{"formula": "glassy Al0.59Si0.41O0.766N0.626", "xc": "r2SCAN+rVV10", "remark": "a learned potential made the glass", "density [g/cm³]": 3.001, "Young's modulus [GPa]": 176, "mean coordination of the cations": 4.20, "mean bond length [Å]": 1.792, "formation energy [eV/atom]": -2.18}